compound & symmetry & system & functional & remark & result \\
\hline
BaSr$_2$PbO$_5$ & P-42m, tetragonal & - & DFT-PBEsol & doubtful: the cell and its end members may not have kept one structure & mixing enthalpy with respect to P-43m Ba$_3$PbO$_5$ and P-43m Sr$_3$PbO$_5$ 5.034 meV atom⁻¹ \\
Mg$_2$Cd$_2$Se$_3$Te & Cm, monoclinic & neutral Cd interstitial, 32-atom cell, chemical potentials of the pure elements & PET-OMat-S (machine-learned potential) & - & energy of formation 2.02 eV \\
ScHf$_3$Pt$_2$ & - & (110)-cut slab, around 8 Å in thickness, indices relative to the ordered structure's axes, outermost Sc exchanged for Li & DFT-PBEsol & - & calculated E$_{gap}$ 0.00 eV \\
GaAl$_5$ & P-6m2, hexagonal & In substituting for Ga, 1 of 4 replaced & DFT-HSE06 & - & electronic density of states near the Fermi level (within about 0.4 eV) 0.334 states/eV per atom \\
Pd$_2$Ga$_2$Al & - & (10-10)-cut slab, approximately 11 Å thick, indexed in the unit cell of the ordered structure & DFT-r2SCAN & - & work function 4.68 eV \\
MgCd$_3$O$_4$ & Cmmm, orthorhombic & neutral H interstitial, 32-atom cell, chemical potentials of the pure elements & PET-OMat-S (machine-learned potential) & - & energy of formation 0.66 eV \\
NaYCoWO$_6$ & P2$_1$, monoclinic & neutral Y on the Na site, 40 atoms/cell & DFT-r2SCAN & doubtful & calculated energy gap between occupied and unoccupied states 0.000 eV \\
HfSc$_2$Ru$_4$In & C2/m, monoclinic & - & DFT-PBEsol & - & average volume per atom 16.1 A^3/atom \\
V$_3$GaC & Cmcm, orthorhombic & Si substituting for C, 1 of 6 replaced & DFT-r2SCAN & - & substitution energy 3.56 eV \\
Cr$_2$B & I4/mcm, tetragonal & S substituting for B, 1 of 8 replaced & DFT (LDA) & - & electronic density of states near the Fermi level (within about 0.4 eV) 0.871 states/eV per atom \\
tetragonal WCdBa2O6 & No. 87 & - & DFT (LDA) & - & calculated widest band gap in the vicinity of the Fermi level 3.195 eV; calculated energy gap between occupied and unoccupied states 3.195 eV \\
Pb$_4$Sn$_2$Te$_5$Se & C2/m, monoclinic & - & PET-OMAD-S (machine-learned potential) & - & formation energy -0.37 eV atom⁻¹ \\
MnCr2WO8 & Cmmm & (010) surface, 9.6 Å film & DFT-HSE06 & not the ground state & maximum atom-resolved spin moment 2.969 μB \\
Mo$_3$N$_2$ & R-3m, rhombohedral & - & r2SCAN+rVV10 & - & electronic density of states near the Fermi level (within about 0.2 eV) 0.512 states/eV per atom \\
HfGeSi$_2$O$_8$ & Immm, orthorhombic & neutral Si-site vacancy, 48 atoms/cell & DFT-r2SCAN & doubtful: the moment doesn't fit the electron count, so bands are partly filled on this k-mesh & net spin magnetisation per cell 2.913 μB; maximum atom-resolved spin moment 0.642 μB \\
Ca$_2$CuO$_3$ & Immm, orthorhombic & In substituting for Cu, 1 of 5 replaced & MACE-MPA-0 (machine-learned potential) & - & substitution energy 0.28 eV \\